DFT results

revTPSS run on SiGe (No. 119), keeping the SiSn lattice finished: N(E) within ~0.2 eV of EF = 0.456 states/eV per atom